- Cu [Fm-3m], Mg-C pair (Mg on Cu's site and interstitial C), 108-site supercell: PBEsol on rescaled r²SCAN geometries (remark: not checked against measurements) binding energy of the lowest-energy configuration found (positive = attractive) 0.143 eV
- a-InGaZnO (In:Ga:Zn = 2:1:1), O atom (bonded to 1 In and 3 Zn; 3.12 Å from the defect) at an O vacancy (charge 0; the missing O was bonded to 1 In, 1 Ga and 2 Zn; nearest metals In at 1.5 Å, Ga at 1.8 Å, Zn at 1.8 Å, Zn at 2.8 Å and Ga at 3.7 Å): r²SCAN (remark: not checked against measurements; a learned potential made the glass; with the core hole its sign may differ) O 1s binding energy shift in the initial-state approximation, relative to the O mean in the pristine film -0.02 eV, initial-state O 1s core-level binding energy shift relative to the same atom in the defect-free structure -0.11 eV
- clean (111) surface of iridium, C atom (bonded to 3 H and C; one of 2 alike) of intact adsorbed iPrOH, coverage = 0.98/nm2: r²SCAN ΔSCF on r²SCAN+rVV10 geometries binding energy of the C 1s photoemission line (zero at the Fermi level, calibrated using one measured line) 284.36 eV
- gaseous Mo(NtBu)Me⁻, anion of: (tert-butylimido)(methyl)molybdenum: ωB97M-V//ωB97X-D3(BJ) spin degeneracy of the electronic ground state 3
- tetragonal niobium trialuminide (Al3Nb) [I4/mmm], randomly distributed Al vacancies, D0₂₂ structure, 6.2 defects per 100 lattice sites, i.e. 8% of the Al sublattice: PBEsol typical spacing from one niobium atom to the closest other niobium atom 3.75 Å, typical shortest Nb–Al distance for each Nb atom 2.66 Å, typical spacing from one aluminum atom to the closest other aluminum atom 2.68 Å
- reaction Zn(C2H5)* + H* → Zn* + C2H6* on Ru(0001) precovered with 11.8 O per nm², surface cell area 1.02 nm²: rev-vdW-DF2 (remark: this method missed its lab check on clean surfaces' barriers; the barrier may be too low, as DFT didn't follow the whole path; DFT didn't follow the whole path) ΔE‡ from the separately adsorbed reactants 1.43 eV, reverse reaction barrier with respect to separately adsorbed products 1.26 eV
- gas-phase reaction ZrI3 → ZrI2 + I: a collision-limit estimate on ωB97M(2)//PBE0-D3(BJ) (remark: not checked against measurements; a ground state's spin is unsure) common logarithm of an upper bound on the high-pressure-limit rate constant in s⁻¹ at 200 °C -23.0, common logarithm of an upper bound on the high-pressure-limit rate constant in s⁻¹ at 300 °C -16.0, common logarithm of an upper bound on the high-pressure-limit rate constant in s⁻¹ at 400 °C -11.1
- gaseous Ta(NEt)I3, name: (ethylimido)triiodotantalum: ωB97M-V//ωB97X-D3(BJ) I 5p character of the vertically ionized orbital 53 %, N 2p character of the vertically ionized orbital 33 %, Ta 5d character of the vertically ionized orbital 6 %, H 1s character of the vertically ionized orbital 5 %, root-mean-square orbital radius r_rms of the electron removed by vertical ionization 2.5 Å